Within DD-r2SCAN + one-dimensional multiphonon theory with HSE06 coupling, a boron vacancy in cubic BN (total magnetic moment 3 μB for q = 0 and 2 μB for q = -1) (remark: from an extrapolated curve; other routes probably dominate; such values missed their lab check badly, and real capture can be far faster) is found to have a direct multiphonon capture cross-section at 300 K (hole capture at charge -1) of 1.4e-21 cm².
Al on Ge's site next to Ga on Ge's site in diamond-cubic Ge (Fd-3m) (net spin 1 μB at charge -1 and 0 μB at charge -2) was studied in HSE06 + one-dimensional multiphonon theory (remark: the pair isn't bound at some charges; the carrier changes its orbital on the way; from an extrapolated curve; other routes probably dominate; such values missed their lab check badly, and real capture can be far faster), where its direct multiphonon capture cross-section at 300 K (electron capture at charge -1) equals 5.8e-19 cm², its direct multiphonon capture cross-section at 150 K (electron capture at charge -1) equals 1.1e-20 cm², its direct multiphonon capture cross-section at 450 K (electron capture at charge -1) equals 3.2e-18 cm², its direct multiphonon capture coefficient at 300 K (electron capture at charge -1) equals 1.5e-11 cm³/s and its activation energy of the capture cross-section near 300 K (electron capture at charge -1) equals 0.13 eV.
Within DD-r2SCAN + one-dimensional multiphonon theory with HSE06 coupling, a defect pair of phosphorus replacing silicon and a carbon vacancy in 4H-SiC (hk configuration, Si(h) and C(k) sites, total magnetic moment 1 μ_B for q = 0 and 0 μ_B for q = -1) (remark: such values missed their lab check badly, and real capture can be far faster) is found to have a direct multiphonon capture cross-section at 300 K (electron capture at charge 0) of 1.3e-15 cm².
Molybdenum replacing aluminum in α-Al2O3 (R-3c) (total magnetic moment 2 μB for q = +1 and 3 μB for q = 0) was studied in r2SCAN + one-dimensional multiphonon theory with HSE06 coupling (remark: other routes probably dominate; such values missed their lab check badly, and real capture can be far faster), where its direct multiphonon capture cross-section at 300 K (hole capture at charge 0) equals 5.3e-20 cm².
A germanium divacancy in zincblende Si0.5Ge0.5 (atomically ordered alloy, net magnetization 0 μB/cell (q = 0), 1 μB/cell (q = -1)) was studied in DD-r2SCAN + one-dimensional multiphonon theory with HSE06 coupling (remark: the same atoms are lower as another defect; the spin is unsure; may be a broken-symmetry spin state; from an extrapolated curve; other routes probably dominate; such values missed their lab check badly, and real capture can be far faster), where its direct multiphonon capture cross-section at 300 K (hole capture at charge -1) equals 3.8e-15 cm².
A defect pair of beryllium replacing gallium and a gallium vacancy in GaAs (total magnetic moment 2 μB for q = -2 and 1 μB for q = -3) was studied in r2SCAN + one-dimensional multiphonon theory with HSE06 coupling (remark: the pair isn't bound at some charges; from an extrapolated curve; other routes probably dominate; such values missed their lab check badly, and real capture can be far faster), where its direct multiphonon capture cross-section at 300 K (hole capture at charge -3) equals 8.1e-21 cm².
Within HISS + one-dimensional multiphonon theory with HSE06 coupling, aluminum replacing yttrium in cubic Y2O3 (at the Y site with 6 O neighbors (average distance 2.28 Å), spin moment 1 μB in the +1 charge state and 0 μB in the 0 charge state) (remark: the host also self-traps holes; from an extrapolated curve; such values missed their lab check badly, and real capture can be far faster) is found to have a direct multiphonon capture cross-section at 300 K (hole capture at charge 0) of 4.5e-15 cm².
A defect pair of lithium replacing gallium and fluorine in an interstitial position in GaN (total magnetic moment 1 μB for q = -2 and 0 μB for q = -3) was studied in DD-r2SCAN + one-dimensional multiphonon theory with HSE06 coupling (remark: the pair isn't bound at some charges; such values missed their lab check badly, and real capture can be far faster), where its direct multiphonon capture cross-section at 300 K (electron capture at charge -2) equals 1.5e-18 cm².